FePd4Mg5 (#123) was studied in MACE-MPA-0 (machine-learned potential) (remark: doubtful: it relaxed to a cell whose proportions differ from the given one's by over 8%), where its softest optical mode frequency at q = 0 (negative if unstable) equals 59.59 cm-1.
Sn5Cu2Ag (#8) was studied in DFT-PBEsol, where its ΔEf equals 0.0 eV per atom.
Within hybrid DFT (HSE06), K2SnAs2 (Ibam) (+0.8% uniaxial strain along [010]) is found to have a calculated minimum direct band gap of 1.800 eV, a strain energy Es of 0.146 meV/atom and a σ (uniaxial, tension positive) of 0.186 GPa.
Within rev-vdW-DF2, C4Cl3CoO4Ge (R3) (at 2 GPa) is found to have an average electron effective mass of 1.83 mₑ.